Q: What does HSE06 on r2SCAN geometries give for an O atom (bonded to 2 In and 1 Ga at 1.97 to 2.14 Å) in indium gallium oxide (amorphous, 2 In per 1 Ga) (defect-free, quenched sample 3) (remark: such values missed their lab check; a learned potential made the glass)?
A: The electric quadrupole coupling constant C_Q of the O-17 nucleus is 4.34 MHz.

Q: What does HSE06 ΔSCF on r2SCAN+rVV10 geometries give for a surface Hf atom (bonded to 4 O and 2 F, and to Cl of the adsorbate; 1.0 Å below the adsorbate-free surface's top heavy atom; Hf-O 1.93 to 2.24 Å, Hf-F 2.09 to 2.12 Å, Hf-adsorbate Cl 2.97 Å) beside intact adsorbed AlCl3 on fluorinated monoclinic HfO2(001), with 7.6 bridging F per nm² (coverage 0.95 per nm²) (remark: its lab check passed, but had no case like this; one of several forms of this termination; the surface is metastable, as it has a lower form; less sure for a transition metal in a compound)?
A: The ΔBE(Hf 4f7/2) vs. the substrate peak is 0.20 eV.